Calculated properties

1. the reaction SiH4* → SiH3* + H* on Si-terminated Mo3Si(110) precovered with 17.7 F per nm², 1.35 nm² cell: optB88-vdW//rev-vdW-DF2 (remark: not checked against measurements; the surface itself rearranges; it may split as it lands; the layer rearranges into a higher form than its reference, and a lower one may exist) reaction energy (each species adsorbed separately) 1.63 eV
2. reaction Ir(MeCp)(chd)* → Ir(MeCp)* + chd* on Ir(100), chd: 1,3-cyclohexadiene: r2SCAN+rVV10//rev-vdW-DF2 (remark: this method puts whole depositions too far uphill; an adsorbate's ring lies on the surface, and has nearly left its metal) reaction energy (each species adsorbed separately) -1.29 eV
3. dissociation of SiClF₂* into SiF₂* and Cl* on the Si-terminated HfSi(210) surface (lattice parameters b < c < a): RPBE//rev-vdW-DF2 (remark: not checked against measurements) reaction energy (each species adsorbed separately) -0.15 eV
4. dissociation of adsorbed N₂H₄ into 2 adsorbed NH₂ on Mo(321) with 12.6 preadsorbed NH per nm², supercell area of 1.11 nm²: rev-vdW-DF2 (remark: not checked against measurements) reaction energy (each species adsorbed separately) -3.93 eV